Compound & Symmetry & Case & Method & Result \\
\hline
Ag$_{2}$Co$_{2}$Ir$_{3}$ & Cm & (001)-plane biaxial strain: -0.8% & DFT-PBEsol & longest Ir bond length in the first coordination shell 3.167 Å; out-of-plane strain ε$_{⊥}$ for the (001) orientation 0.875 % \\
FeIr$_{3}$ & Cmcm & - & DFT-PBEsol & longest Ir bond length in the first coordination shell 2.743 Å \\
CaIrPb2 & Cmcm & -1% biaxial strain in the (001) plane & DFT-r2SCAN & longest Ir bond length in the first coordination shell 3.216 Å; out-of-plane strain ε$_{⊥}$ for the (001) orientation 1.371 % \\